{"compound": "PbGa2O4", "space_group": "Ama2", "method": "HSE", "computed lowest direct bandgap [eV]": 4.86, "computed E_g (with SOC) [eV]": 4.56, "crystallographic density D_x [g/cm³]": 6.33, "E_compound − E_competing phases [meV per atom]": -18}